F4 Rh1 Tl1 [C2/c] was studied in r2SCAN, where its mean electron mass equals 3.20 m_e.

aluminum telluride (Al₂Te₃) [Cc] was studied in r²SCAN+rVV10, where its mean Bader charge (Al) equals 1.98 e and its mean Bader charge (Te) equals -1.32 e.

CsNiBr3 [P63/mmc] was studied in r²SCAN+U+rVV10, where its mean Bader basin volume (Cs) equals 37.0 Å³, its mean Bader basin volume (Ni) equals 11.0 Å³ and its mean Bader basin volume (Br) equals 33.9 Å³.

Li1 Pt6 V1 [P4/mmm] was studied in r2SCAN, where its electrons per atom (filled shells, V 3d) equals 3.8, its band centre from the Fermi level (filled shells, V 3d) equals -2.57 eV, its electrons per atom (filled shells, Pt 5d) equals 8.9 and its band centre from the Fermi level (filled shells, Pt 5d) equals -3.69 eV.

Within r2SCAN, Ag2 La1 Si2 [I4/mmm] is found to have a reflectance (450 nm) of 48 %, a reflectance (550 nm) of 46 %, a reflectance (633 nm) of 43 % and a reflectance (650 nm) of 42 %.

Within r2SCAN, As1 Ir2 Si1 Sr1 [I4mm] is found to have an elastic constant (C11) of 257 GPa, an elastic constant (C12) of 96.0 GPa, an elastic constant (C13) of 55.1 GPa, an elastic constant (C33) of 79.7 GPa, an elastic constant (C44) of 73.3 GPa and an elastic constant (C66) of 115 GPa.

C₅H₅BF₃NO [P1̄] was studied in r²SCAN+rVV10, where its shear modulus equals 5.7 GPa, its Young's modulus equals 15.2 GPa, its Poisson ratio equals 0.32, its density equals 1.79 g/cm³, its hydrostatic bulk modulus equals 13.8 GPa and its universal anisotropy index equals 5.3.

Gd5 I3 O10 Te2 [C2/m] was studied in r2SCAN, where its net moment equals 0.0 μB/atom.